DFT results

FeZr6Br12(13-41) surface (space group R-3, no. 148); r²SCAN+rVV10; surface energy: 0.26 J/m2